| formula | space group | case | functional | remark | E_vac − EF [eV] |
|---|---|---|---|---|---|
| Fe4CoPt3 | I4/mmm, tetragonal | (100) surface, 3.8 Å thick film | HSE06 hybrid DFT | doubtful: the cells may be in different spin or electronic states, so their differences needn't come from the stated change | 4.58 |